{"formula": "cyclo[CH2CH2CH2CHCH] adsorbed on Ru(0001)", "xc": "rev-vdW-DF2", "vibrational zero-point energy change accompanying adsorption [eV]": -0.05, "Bader charge on the adsorbate (net) [e]": -0.30, "ΔΦ_ads at an area of 1.02 nm² per adsorbate [eV]": -0.88, "top harmonic vibrational frequency of the adsorbed species [1/cm]": 3003}
{"formula": "AlHF2 adsorbed on Al-terminated Al3Ta(110)", "xc": "rev-vdW-DF2", "vibrational zero-point energy change accompanying adsorption [eV]": 0.02, "Bader charge on the adsorbate (net) [e]": -0.84, "ΔΦ_ads at an area of 1.4 nm² per adsorbate [eV]": 0.33, "top harmonic vibrational frequency of the adsorbed species [1/cm]": 1849}